First-principles data

compound  symmetry  case  functional  remark  magnetic moment [μ_B/atom]
VReS3Te  P3m1, No. 156  -  r2SCAN  -  0.24
La2NiO4  I4/mmm  at 2 GPa  PBE  -  0.15
PdPtMn2  F-43m, No. 216  -  AM05  not the ground state  1.96
TiV2NbO8  Cmmm, No. 65  -1.2% equibiaxial strain in (100)  PBEsol  -  0.25
FePdAgIn  F-43m, No. 216  -  AM05  -  0.79
PVO4  Cmmm, No. 65  +2.4% equibiaxial strain in (001)  PBE+U  -  0.00
Fe2CoPt5Ni2  P4mm, No. 99  -  LDA  -  1.05
Sc4Mn3Ga16  P4/mmm, No. 123  -  PBE  -  0.25
W2TiVO8  Immm, No. 71  -1.2% equibiaxial strain in (001)  HSE06  not the ground state  0.25
RuMnO4  Cmmm, No. 65  -  PBEsol  doubtful  0.25
NiTe2V2O10  P-1, No. 2  -  r2SCAN  -  0.13
La2FeAlO6  I4/m, No. 87  +3% equibiaxial strain in (110)  LAK  -  0.50
BiVTe3  -  sheet  LDA  -  0.40
MnZn4  Im-3m, No. 229  -1% strain applied along the [001] axis  PBE  not the ground state  0.00
TiFeCoPt  P4mm  -  r2SCAN  doubtful  0.89
Zn2CrFeO5  P6_3/mmc, No. 194  -  r2SCAN  -  0.89